First-principles data

## H-covered Si(100)-p(2×1) with all dimers doubly occupied (one H per dimer Si), Si atom (in C5H13O2Si; bonded to 2 O and C, and to Si of the surface) of the adsorbed product of the step Si-H* + Si(nPr)(OMe)3 → Si-Si(nPr)(OMe)2* + MeOH, coverage = 0.85/nm2
PBEsol ΔSCF on r2SCAN+rVV10 geometries results
remark: not checked against measurements; the product may have lower forms
core-level Si 2p3/2 binding-energy shift (relative to Si bonded to 3 O and C in gaseous Si(nPr)(OMe)3): -1.58 eV

## Al$_{3}$Ta thermal ALD with alternating TaI$_{5}$ and Al(CH$_{3}$)$_{3}$ pulses, TaI$_{5}$ first, on Al-terminated Al$_{3}$Ta(110), doses: 10 Pa for 2 s then 100 Pa for 10 s, with 5 s purges
a mean-field microkinetic model on r2SCAN+rVV10//rev-vdW-DF2 (worse than guessing on published processes) results
remark: this model missed its lab check; growth from the precursor alone may be false; saturation is unsure, as dense layers rebuild the surface; the cycles deposit an excess of the co-reactant's metal, off the film's composition, with solid C favoured; the amount may depend on the film's assumed reach; the co-reactant alone keeps depositing its own metal
net Al loading per cycle at T = 400 °C: 58 atoms/nm²
net Ta loading per cycle at T = 400 °C: 4.2 atoms/nm²

## amorphous multicomponent oxide with In, Ga and Zn cations in a mole ratio of 1:1:4, O atom (bonded to 2 In and 1 Zn; 3.76 Å from the defect) at interstitial H (charge -1; as a hydroxyl; nearest metals Zn at 2.2 Å, Zn at 2.3 Å, In at 2.5 Å, Zn at 2.7 Å and Zn at 2.9 Å)
r2SCAN results
remark: not checked against measurements; a learned potential made the glass; metals trap two of the electrons, and in HSE06 such forms are almost never as stable as charge +1; includes a lasting rearrangement of the glass; without the cell's charged background, about 0.2 eV higher per unit of positive charge; with the core hole its sign may differ
initial-state ΔBE(O 1s) vs. the O mean in the defect-free film: -0.34 eV
initial-state O 1s core-level shift (CLS) from the same atom's binding energy in the pristine structure: -0.18 eV

## Al$_{3}$Zr$_{4}$ [P6/mmm], interstitial Zr (Zr$_{\mathrm{i}}$)
PBEsol + transition-state theory with r2SCAN vibrations results
remark: the same calculation in r2SCAN missed its lab check on diffusion in compounds; its lowest form is Zr on Al's site plus Al interstitial; a lower path may exist
log10 of the basal-plane defect diffusion coefficient in cm²/s at 300 °C: -6.4

## Zn$_{17}$Y$_{2}$ [R$\bar{3}$m], at the r2SCAN equilibrium geometry
PBEsol results
Sharvin conductance per unit area through the (0001) plane: 0.390 ×10¹⁵ S/m²
Sharvin conductance per unit area through the (10$\bar{1}$0) plane: 0.382 ×10¹⁵ S/m²
Sharvin conductance per unit area through the (11$\bar{2}$0) plane: 0.377 ×10¹⁵ S/m²
Sharvin conductance per unit area through the (10$\bar{1}$1) plane: 0.389 ×10¹⁵ S/m²

## monoclinic HfO2 [P21/c], vacancy of O next to a vacancy of O, charge -2, on the O site with 4 Hf at 2.14 to 2.25 Å
r2SCAN results
remark: the ground state's spin is unsure; the vacancy's electrons may be shared out unevenly
Hf Bader charge (mean of 2 atoms, 1.6 Å from defect centre): 1.77 e
O Bader charge (mean of 2 atoms, 2.8 Å from defect centre): -1.31 e
Hf Bader charge (mean of 2 atoms, 2.8 Å from defect centre): 1.94 e
O Bader charge (mean of 2 atoms, 2.9 Å from defect centre): -1.37 e
O Bader charge (mean of 2 atoms, 3.0 Å from defect centre): -1.36 e
Hf Bader charge (mean of 2 atoms, 3.3 Å from defect centre): 2.40 e

## planar-constrained hexagonal h-AlN with 27.1% of the cations replaced by Sc, wz (0001) in-plane lattice, ε$_{∥}$ = -1%, 1 SQS, Al$_{35}$Sc$_{13}$N$_{48}$
HSE06 on r2SCAN+rVV10 geometries results
remark: not checked against measurements
valence band offset (this phase's VBM minus the wurtzite film's, aligned on the anions): 1.65 eV
bottom of the conduction band relative to that in the wurtzite film after aligning at the anion sites: -0.51 eV

## SiGe (F-43m) with C on 1.56% of the Ge sites (3.7×10²⁰ cm⁻³), ordered alloy, periodic array of neutral dopants, at the undoped r2SCAN lattice, no spin-orbit coupling
r2SCAN results
remark: not checked against measurements
rms electron–impurity matrix element times supercell volume at momentum transfer 0.57 Å⁻¹, 0.04 eV from the band edge: 57 eV Å³

## rutile-phase TiO$_{2}$ containing 2 Y in place of Ti and 1 vacant O site per 24 formula units, lowest in energy of the arrangements tried, relaxed to σ$_{ij}$ = 0, P1 space group, indexed on the ideal rutile cell with a ≤ b
PBEsol results
remark: the same calculation in PBEsol on the r2SCAN+rVV10 structure missed its lab check; the rutile cell can't hold a distortion that may lower it
a-axis high-frequency permittivity ε$_{∞}$: 6.32
optical dielectric constant along the b axis: 6.33
c-axis electronic dielectric constant: 7.46

## MoSi$_{2}$ (molybdenum disilicide) [I4/mmm], unsupported (001) film with a thickness of 0.78 nm, made, 6-atomic-layer slab, Si-terminated on both sides, unrelaxed spacing of 1.29 Å to the subsurface Mo layer, ordered F adlayer of 9.7 atoms/nm² on the top surface
PBEsol on rescaled r2SCAN geometries results
N(E$_{F}$) per atom of the conductor: 0.561 states/(eV atom)

## amorphous multicomponent oxide with In, Ga and Zn cations in a mole ratio of 2:1:1, Ga atom (bonded to 4 O; 3.84 Å from the defect) at an O vacancy holding two H (charge +2; as one H on metal and a hydroxyl; the missing O was bonded to 1 In, 1 Ga and 1 Zn; nearest metals Ga at 1.8 Å, Zn at 2.1 Å, In at 2.1 Å, Ga at 3.0 Å and Zn at 3.6 Å)
LAK on r2SCAN geometries results
remark: such values missed their lab check; a learned potential made the glass; includes a lasting rearrangement of the glass; the sign means little, as η is near 1
gallium-71 quadrupolar coupling C_Q: -9.2 MHz

## conversion of CH$_{3}$C(O)OOH and Si(SiH$_{3}$)$_{3}$(OSiH$_{3}$) to CH$_{3}$COOH and Si(SiH$_{3}$)$_{2}$(OSiH$_{3}$)$_{2}$ in an aqueous medium, undissociated solutes at 1 mol L⁻¹ in pure water, no explicit solvent molecules
DLPNO-CCSD(T)/CBS//B3LYP-D4 plus ωB97M-V/SMD solvation results
remark: checked against only a few measurements
reaction free energy at 25 °C: -526.3 kJ mol⁻¹

## HfZrO$_{4}$ (HZO) [Pc], complex formed by an O vacancy defect and C at the O position (Vac$_{\mathrm{O}}$–C$_{\mathrm{O}}$), polar orthorhombic phase, Hf and Zr in alternate (001) planes, charge -1, spin 1/2, on the O site with 1 Hf and 2 Zr at a mean 2.11 Å and the O site with 2 Hf and 2 Zr at a mean 2.19 Å, about C1 symmetry, nucleus: O with 2 Zr at 2.13 to 2.18 Å and 2 Hf at 2.13 to 2.28 Å, 2.18 Å from the atom with the most spin
HSE06 results
remark: this charge is never the stable one
atomic p spin population ρ$_{p}$ (PAW sphere): 0.009 electrons

## cleavage of the CoCl$_{2}$–O bond in gas-phase CoOCl$_{2}$
B2GP-PLYP-D3(BJ)//ωB97X-D3(BJ) results
remark: not checked against measurements
bond dissociation energy D_0: 1.03 eV

## amorphous Si$_{3}$N$_{4}$ with 4.3 NH$_{2}$ and 4.3 NH per 100 Å² of surface, reaction Mo(CO)6 → Mo(CO)5* + CO at a full inhibitor layer of HCOOH (bound by HCOOH + NH2* → CHO2* + NH3; 4.3 per nm²), less one molecule per cell,, supercell area 1.16 nm², p$_{gas}$ = 10 Pa
transition-state theory on rev-vdW-DF2//r2SCAN+rVV10 results
remark: not checked against measurements; its edge-sharing tetrahedra may be unusually reactive; one patch of a glass that a learned potential made; the slab has a lower form; with estimated vibrations
log10 of the net rate per site in s⁻¹ at 150 °C, ignoring competing reactions: -10.7
log10 of the net rate per site in s⁻¹ at 250 °C, ignoring competing reactions: -8.6
log10 of the net rate per site in s⁻¹ at 350 °C, ignoring competing reactions: -7.2

## reaction Ni(CH2CHCH2)(Cp)* + O* → Ni(CH2CHCH)(Cp)* + OH* on Ni(111)
optB88-vdW//rev-vdW-DF2 results
remark: the same calculation in rev-vdW-DF2 missed its lab check
activation barrier with respect to the separately adsorbed reactants: 1.09 eV